Simulation summary

oxygen vacancy near the HfO$_2$/Si(001) interface, 2.7 Å into the amorphous HfO2 from interface 1, the upper (001) face of Si against HfO2, total charge 0, reaction: the O vacancy + H2 → 2 H on its cations
functional: r2SCAN
remark: one path at one site in one model; the start was held apart, and is no minimum; the H2 is bound to the site; not checked against measurements
reaction energy (final less initial state): -2.09 eV

Si dangling bond with two Si and one O back bonds near the Si(001)/HfSiO$_4$ interface, 0.6 Å into the Si from interface 2, the lower (001) face of Si against HfSiO4, total charge 0, reaction: Si• + HCl → Si-Cl + H
functional: LC-ωPBE
remark: one path at one site in one model; the released atom ends up bonded, not free; an end point may not be fully relaxed; the path dips below its end; not checked against measurements
reaction energy (final less initial state): -0.18 eV

oxygen vacancy near the SiO$_2$/Si(001) interface, 0.1 Å into the Si from interface 1, total charge +1, reaction: Si-H-Si → Si-Si + H on a nearby anion
functional: r2SCAN
remark: one path at one site in one model; the products have a lower arrangement; not checked against measurements
reaction energy (final less initial state): 0.76 eV

an N dangling bond (backed by two Ga and one Al) near the interface of Si3N4 on the polar faces of Al0.25Ga0.75N, 0.8 Å into the Al0.25Ga0.75N from interface 2, the N face, (000-1), of Al0.25Ga0.75N against Si3N4, total charge 0, reaction: N-H + H′2 → N-H′ + HH′
functional: RPBE
remark: one path at one site in one model; not checked against measurements
reaction energy (final less initial state): 0.00 eV

oxygen vacancy (V_O) close to the interface between amorphous SiO$_2$ and amorphous InGaZnO$_4$, 0.8 Å into the amorphous InGaZnO4 from interface 1, total charge +2, reaction: among the atoms of H in the O vacancy + H on a nearby anion, a step that breaks Zn-O, Zn-O, O-H and Si-H and forms Ga-O, Zn-O, Zn-O, O-H and Si-H
functional: r2SCAN
remark: one path at one site in one model; an end point may not be fully relaxed; only one step of a longer route, starting from an intermediate; the reactants have a lower arrangement; not checked against measurements
reaction energy (final less initial state): 0.06 eV

threefold-coordinated Ge atom with one dangling bond and three Ge neighbours, near the interface between Al$_2$O$_3$ and Ge(001), 0.6 Å into the Ge from interface 2, the lower (001) face of Ge against Al2O3, total charge 0, reaction: among the atoms of Ge• + HCl, a step that breaks O-Al, Al-Cl, O-H and Al-Cl and forms Ge-Cl, Ge-H and Al-O
functional: r2SCAN
remark: one path at one site in one model; not checked against measurements
reaction energy (final less initial state): 2.02 eV

Ga dangling bond with two Sb and one O back-bond near the Al$_2$O$_3$/Ga-terminated GaSb(001) interface, 0.2 Å into the GaSb from interface 1, the upper cation-terminated (001) face of GaSb against Al2O3, total charge 0, reaction: Ga• + H2O → Ga-OH + H
functional: LC-ωPBE
remark: one path at one site in one model; the released atom ends up bonded, not free; the reactants have a lower arrangement; the products have a lower arrangement; not checked against measurements
reaction energy (final less initial state): -0.63 eV

silicon dangling-bond defect with one germanium, one oxygen and one silicon neighbor close to the interface of SiO$_2$ on Si$_{0.5}$Ge$_{0.5}$(001) strained to the silicon lattice constant, 0.7 Å into the Si0.5Ge0.5 from interface 2, total charge 0, reaction: Si• + HF → Si-F + H
functional: HSE06
remark: one path at one site in one model; the released atom ends up bonded, not free; an end point may not be fully relaxed; the path dips below its start; the path dips below its end; not checked against measurements
reaction energy (final less initial state): -0.86 eV